Simulation summary

Within r²SCAN, WFeNiIr (space group No. 119) is found to have a mean Bader effective charge QB of W of 0.87 e, a mean Bader effective charge QB of Fe of 0.39 e, a mean Bader effective charge QB of Ni of -0.17 e and a mean Bader effective charge QB of Ir of -1.09 e.